{"compound": "Mg2ZnO3", "space_group": "Cc, No. 9", "method": "DFT (r2SCAN)", "Raman shift of the strongest line [1/cm]": 431, "area percentage of the strongest Raman peak": 11, "scattering efficiency of the strongest Raman-active phonon [×10⁻⁹ per cm per sr]": 3.3, "sum of the scattering efficiencies of all Raman lines [×10⁻⁹ per cm per sr]": 31, "directionally averaged high-frequency permittivity": 3.21}
{"compound": "Nb3SBr7", "space_group": "P3m1, No. 156", "method": "r²SCAN+rVV10 and r²SCAN", "Raman shift of the strongest line [1/cm]": 285, "area percentage of the strongest Raman peak": 41, "scattering efficiency of the strongest Raman-active phonon [×10⁻⁹ per cm per sr]": 3000, "sum of the scattering efficiencies of all Raman lines [×10⁻⁹ per cm per sr]": 7300, "directionally averaged high-frequency permittivity": 6.28}
{"compound": "Sn3PS4F3", "space_group": "R3, No. 146", "method": "DFT (r2SCAN)", "Raman shift of the strongest line [1/cm]": 130, "area percentage of the strongest Raman peak": 17, "scattering efficiency of the strongest Raman-active phonon [×10⁻⁹ per cm per sr]": 490, "sum of the scattering efficiencies of all Raman lines [×10⁻⁹ per cm per sr]": 2900, "directionally averaged high-frequency permittivity": 4.35}
{"compound": "Ba2InO3Br", "space_group": "P4/nmm", "method": "DFT (r2SCAN)", "Raman shift of the strongest line [1/cm]": 68, "area percentage of the strongest Raman peak": 47, "scattering efficiency of the strongest Raman-active phonon [×10⁻⁹ per cm per sr]": 120, "sum of the scattering efficiencies of all Raman lines [×10⁻⁹ per cm per sr]": 260, "directionally averaged high-frequency permittivity": 3.97}
{"compound": "Ag2CdGeS4", "space_group": "I-42m", "method": "DFT (r2SCAN)", "Raman shift of the strongest line [1/cm]": 349, "area percentage of the strongest Raman peak": 50, "scattering efficiency of the strongest Raman-active phonon [×10⁻⁹ per cm per sr]": 6200, "sum of the scattering efficiencies of all Raman lines [×10⁻⁹ per cm per sr]": 12000, "directionally averaged high-frequency permittivity": 6.54}
{"compound": "barium metatantalate", "space_group": "Pbam, No. 55", "method": "DFT (r2SCAN)", "Raman shift of the strongest line [1/cm]": 57, "area percentage of the strongest Raman peak": 20, "scattering efficiency of the strongest Raman-active phonon [×10⁻⁹ per cm per sr]": 300, "sum of the scattering efficiencies of all Raman lines [×10⁻⁹ per cm per sr]": 1500, "directionally averaged high-frequency permittivity": 4.51}
{"compound": "AgGaSnSe4", "space_group": "I-4, No. 82", "method": "r²SCAN+rVV10 and r²SCAN", "Raman shift of the strongest line [1/cm]": 174, "area percentage of the strongest Raman peak": 50, "scattering efficiency of the strongest Raman-active phonon [×10⁻⁹ per cm per sr]": 9700, "sum of the scattering efficiencies of all Raman lines [×10⁻⁹ per cm per sr]": 19000, "directionally averaged high-frequency permittivity": 7.60}
{"compound": "BaCu2SnSeS3", "space_group": "P1, No. 1", "method": "r²SCAN+rVV10 and r²SCAN", "Raman shift of the strongest line [1/cm]": 324, "area percentage of the strongest Raman peak": 31, "scattering efficiency of the strongest Raman-active phonon [×10⁻⁹ per cm per sr]": 11000, "sum of the scattering efficiencies of all Raman lines [×10⁻⁹ per cm per sr]": 35000, "directionally averaged high-frequency permittivity": 7.03}
{"compound": "silver tetrafluoroaurate", "space_group": "I4/mcm, No. 140", "method": "DFT (r2SCAN)", "Raman shift of the strongest line [1/cm]": 516, "area percentage of the strongest Raman peak": 51, "scattering efficiency of the strongest Raman-active phonon [×10⁻⁹ per cm per sr]": 18000, "sum of the scattering efficiencies of all Raman lines [×10⁻⁹ per cm per sr]": 34000, "directionally averaged high-frequency permittivity": 4.06}
{"compound": "CaAg2SiTe4", "space_group": "I-42m", "method": "r²SCAN+rVV10 and r²SCAN", "Raman shift of the strongest line [1/cm]": 157, "area percentage of the strongest Raman peak": 47, "scattering efficiency of the strongest Raman-active phonon [×10⁻⁹ per cm per sr]": 3700, "sum of the scattering efficiencies of all Raman lines [×10⁻⁹ per cm per sr]": 7900, "directionally averaged high-frequency permittivity": 7.46}
{"compound": "rubidium bromate", "space_group": "R3m, No. 160", "method": "DFT (r2SCAN)", "Raman shift of the strongest line [1/cm]": 801, "area percentage of the strongest Raman peak": 49, "scattering efficiency of the strongest Raman-active phonon [×10⁻⁹ per cm per sr]": 340, "sum of the scattering efficiencies of all Raman lines [×10⁻⁹ per cm per sr]": 710, "directionally averaged high-frequency permittivity": 2.73}
{"compound": "InAl2F9", "space_group": "P321, No. 150", "method": "DFT (r2SCAN)", "Raman shift of the strongest line [1/cm]": 186, "area percentage of the strongest Raman peak": 71, "scattering efficiency of the strongest Raman-active phonon [×10⁻⁹ per cm per sr]": 27, "sum of the scattering efficiencies of all Raman lines [×10⁻⁹ per cm per sr]": 38, "directionally averaged high-frequency permittivity": 2.02}
{"compound": "Heusler Rh2MnGe", "method": "DFT (r2SCAN)", "Raman shift of the strongest line [1/cm]": 185}
{"compound": "C4H14Cl2NO8Sm", "space_group": "P21, No. 4", "method": "r²SCAN+rVV10 and r²SCAN", "Raman shift of the strongest line [1/cm]": 3596, "area percentage of the strongest Raman peak": 6, "scattering efficiency of the strongest Raman-active phonon [×10⁻⁹ per cm per sr]": 27, "sum of the scattering efficiencies of all Raman lines [×10⁻⁹ per cm per sr]": 460, "directionally averaged high-frequency permittivity": 2.55}
{"compound": "SrNbAsO6", "space_group": "P312", "method": "DFT (r2SCAN)", "Raman shift of the strongest line [1/cm]": 671, "area percentage of the strongest Raman peak": 43, "scattering efficiency of the strongest Raman-active phonon [×10⁻⁹ per cm per sr]": 320, "sum of the scattering efficiencies of all Raman lines [×10⁻⁹ per cm per sr]": 740, "directionally averaged high-frequency permittivity": 3.79}
{"compound": "TiV2O7", "space_group": "Pa-3, No. 205", "method": "DFT (r2SCAN)", "Raman shift of the strongest line [1/cm]": 744, "area percentage of the strongest Raman peak": 55, "scattering efficiency of the strongest Raman-active phonon [×10⁻⁹ per cm per sr]": 2300, "sum of the scattering efficiencies of all Raman lines [×10⁻⁹ per cm per sr]": 4200, "directionally averaged high-frequency permittivity": 4.86}
{"compound": "CaSn(SO4)3", "space_group": "R3c", "method": "DFT (r2SCAN)", "Raman shift of the strongest line [1/cm]": 651, "area percentage of the strongest Raman peak": 23, "scattering efficiency of the strongest Raman-active phonon [×10⁻⁹ per cm per sr]": 54, "sum of the scattering efficiencies of all Raman lines [×10⁻⁹ per cm per sr]": 230, "directionally averaged high-frequency permittivity": 2.39}
{"compound": "IrPS", "space_group": "P213, No. 198", "method": "DFT (r2SCAN)", "Raman shift of the strongest line [1/cm]": 434, "area percentage of the strongest Raman peak": 34, "scattering efficiency of the strongest Raman-active phonon [×10⁻⁹ per cm per sr]": 770, "sum of the scattering efficiencies of all Raman lines [×10⁻⁹ per cm per sr]": 2300, "directionally averaged high-frequency permittivity": 13.02}
{"compound": "Cu2HgO4", "space_group": "I41/amd, No. 141", "method": "DFT (r2SCAN)", "Raman shift of the strongest line [1/cm]": 623, "area percentage of the strongest Raman peak": 64, "scattering efficiency of the strongest Raman-active phonon [×10⁻⁹ per cm per sr]": 6900, "sum of the scattering efficiencies of all Raman lines [×10⁻⁹ per cm per sr]": 11000, "directionally averaged high-frequency permittivity": 8.23}
{"compound": "CuAlP2Se6", "space_group": "R3, No. 146", "method": "r²SCAN+rVV10 and r²SCAN", "Raman shift of the strongest line [1/cm]": 215, "area percentage of the strongest Raman peak": 50, "scattering efficiency of the strongest Raman-active phonon [×10⁻⁹ per cm per sr]": 13000, "sum of the scattering efficiencies of all Raman lines [×10⁻⁹ per cm per sr]": 25000, "directionally averaged high-frequency permittivity": 7.94}
{"compound": "Sr2CaP2", "space_group": "Cmc21, No. 36", "method": "r²SCAN+rVV10 and r²SCAN", "Raman shift of the strongest line [1/cm]": 178, "area percentage of the strongest Raman peak": 13, "scattering efficiency of the strongest Raman-active phonon [×10⁻⁹ per cm per sr]": 120, "sum of the scattering efficiencies of all Raman lines [×10⁻⁹ per cm per sr]": 890, "directionally averaged high-frequency permittivity": 6.37}
{"compound": "Mg3BiSb", "space_group": "P3m1, No. 156", "method": "r²SCAN+rVV10 and r²SCAN", "Raman shift of the strongest line [1/cm]": 104, "area percentage of the strongest Raman peak": 58, "scattering efficiency of the strongest Raman-active phonon [×10⁻⁹ per cm per sr]": 10000, "sum of the scattering efficiencies of all Raman lines [×10⁻⁹ per cm per sr]": 18000, "directionally averaged high-frequency permittivity": 12.81}
{"compound": "BiScO4", "space_group": "Cmmm, No. 65", "method": "DFT (r2SCAN)", "Raman shift of the strongest line [1/cm]": 690, "area percentage of the strongest Raman peak": 81, "scattering efficiency of the strongest Raman-active phonon [×10⁻⁹ per cm per sr]": 4900, "sum of the scattering efficiencies of all Raman lines [×10⁻⁹ per cm per sr]": 6000, "directionally averaged high-frequency permittivity": 5.39}
{"compound": "chondrodite (Mg5Si2O8F2)", "method": "DFT (r2SCAN)", "Raman shift of the strongest line [1/cm]": 845, "area percentage of the strongest Raman peak": 60, "scattering efficiency of the strongest Raman-active phonon [×10⁻⁹ per cm per sr]": 28, "sum of the scattering efficiencies of all Raman lines [×10⁻⁹ per cm per sr]": 47, "directionally averaged high-frequency permittivity": 2.56}
{"compound": "Ge2SeS", "space_group": "Pmc21, No. 26", "method": "r²SCAN+rVV10 and r²SCAN", "Raman shift of the strongest line [1/cm]": 176, "area percentage of the strongest Raman peak": 26, "scattering efficiency of the strongest Raman-active phonon [×10⁻⁹ per cm per sr]": 16000, "sum of the scattering efficiencies of all Raman lines [×10⁻⁹ per cm per sr]": 62000, "directionally averaged high-frequency permittivity": 11.83}
{"compound": "Ta4Ir5Sb5", "space_group": "I-4, No. 82", "method": "DFT (r2SCAN)", "Raman shift of the strongest line [1/cm]": 114, "area percentage of the strongest Raman peak": 16, "scattering efficiency of the strongest Raman-active phonon [×10⁻⁹ per cm per sr]": 1100, "sum of the scattering efficiencies of all Raman lines [×10⁻⁹ per cm per sr]": 6800, "directionally averaged high-frequency permittivity": 16.08}
{"compound": "KMgBO3", "space_group": "P213", "method": "DFT (r2SCAN)", "Raman shift of the strongest line [1/cm]": 929, "area percentage of the strongest Raman peak": 46, "scattering efficiency of the strongest Raman-active phonon [×10⁻⁹ per cm per sr]": 22, "sum of the scattering efficiencies of all Raman lines [×10⁻⁹ per cm per sr]": 49, "directionally averaged high-frequency permittivity": 2.37}
{"compound": "Zn2TiO4", "space_group": "P4322", "method": "DFT (r2SCAN)", "Raman shift of the strongest line [1/cm]": 712, "area percentage of the strongest Raman peak": 24, "scattering efficiency of the strongest Raman-active phonon [×10⁻⁹ per cm per sr]": 310, "sum of the scattering efficiencies of all Raman lines [×10⁻⁹ per cm per sr]": 1300, "directionally averaged high-frequency permittivity": 4.85}
{"compound": "AsPO5", "space_group": "P212121, No. 19", "method": "DFT (r2SCAN)", "Raman shift of the strongest line [1/cm]": 521, "area percentage of the strongest Raman peak": 24, "scattering efficiency of the strongest Raman-active phonon [×10⁻⁹ per cm per sr]": 110, "sum of the scattering efficiencies of all Raman lines [×10⁻⁹ per cm per sr]": 450, "directionally averaged high-frequency permittivity": 3.08}
{"compound": "germanium diselenide", "space_group": "Ibam, No. 72", "method": "r²SCAN+rVV10 and r²SCAN", "Raman shift of the strongest line [1/cm]": 221, "area percentage of the strongest Raman peak": 55, "scattering efficiency of the strongest Raman-active phonon [×10⁻⁹ per cm per sr]": 6800, "sum of the scattering efficiencies of all Raman lines [×10⁻⁹ per cm per sr]": 12000, "directionally averaged high-frequency permittivity": 5.78}
{"compound": "GdAg2In", "space_group": "Fm-3m", "method": "DFT (r2SCAN)", "Raman shift of the strongest line [1/cm]": 87}
{"compound": "Mg6SnO8", "space_group": "Fm-3m", "method": "DFT (r2SCAN)", "Raman shift of the strongest line [1/cm]": 637, "area percentage of the strongest Raman peak": 88, "scattering efficiency of the strongest Raman-active phonon [×10⁻⁹ per cm per sr]": 86, "sum of the scattering efficiencies of all Raman lines [×10⁻⁹ per cm per sr]": 98, "directionally averaged high-frequency permittivity": 3.08}